Compound & Case & Method & Remark & Ground-state intrinsic atomic orbital (IAO) charge on the gallium atom [e] \\
\hline
pseudomorphic Al0.25Ga0.75As on GaAs(001) & added Ga atom (bonded to 3 Ga at 2.37 to 2.38 Å and 1 Al at 2.39 Å; 5.0 Å into the Al0.25Ga0.75As from the interface) at Ga on As's site (charge -2; 5.0 Å into the Al0.25Ga0.75As from the interface) in a stack & HSE06 & one small model of the interface; the alloy is an ordered stand-in & -0.47 \\